RPBE ΔSCF on r2SCAN+rVV10 geometries run on clean Ru(0001) surface, surface Ru atom (bonded to 9 Ru, and to Ru of the adsorbate; level with the adsorbate-free surface's top heavy atom; one of 3 alike) beside the adsorbed product of the step RuCp2 → Ru(C5H5)* + C5H5*, coverage 0.99 × 10¹⁴ cm⁻² (remark: its lab check passed, but had no case like this; the product may have lower forms) finished: BE(Ru 3d5/2) relative to the Fermi edge with single-line experimental calibration = 279.84 eV, Ru 3d5/2 binding energy shift relative to the substrate peak = -0.16 eV